Compound  Symmetry  Case  Theory  Result
NiF3 (nickel trifluoride)  R-3, No. 148  -  r2SCAN  crystal elongation from the Wulff construction 1.07; flatness of the equilibrium crystal shape 1
GeHgTe  P3m1, No. 156  -  HSE06+D3  volume 25.9 Å³ per atom
Ag16Ge7Hg8RuS32  P1, No. 1  -  r2SCAN  formation energy -0.28 eV atom⁻¹
weberite-type Ag2NiCrF7  Imma  -  r²SCAN+U  weighted surface energy of the Wulff shape 0.64 J/m2; dominant facet family's share of the equilibrium crystal shape (ECS) area 61 %; flatness of the equilibrium crystal shape 1.11; crystal elongation from the Wulff construction 1.24; formation energy of a 5 nm nanoparticle -2.117 eV atom⁻¹
BePu2Si3  Fmmm, No. 69  (111) surface  r2SCAN  r2SCAN energy change on adsorption of H2 without dissociation -0.18 eV
InY3  Pm-3m, No. 221  -  r2SCAN  magnetization M 0.44 μB per atom
Al15MnO32Zn8  C2/m, No. 12  -  r²SCANh  ρ 4.71 g/cc; energy above the convex hull of competing phases 6 meV atom⁻¹
CaNb4O8  Cm, No. 8  -  r2SCAN  formation energy -2.88 eV atom⁻¹
In2La5  C2/c, No. 15  (010) surface  r2SCAN  γ_surf 0.77 J/m2
BBaS3  P1, No. 1  (101) surface  r²SCAN+rVV10  γ_surf 0.47 J/m2
Bi2MgMnO6  P2_1/c, No. 14  -  r²SCAN+U  maximum local magnetic moment 2.60 μB; μ_0M 0.00 T; E(lowest non-FM order) − E(FM) -4 meV per magnetic atom
MnN48W7Zr24  Cm, No. 8  -  HSE06  computed bandgap energy 1.37 eV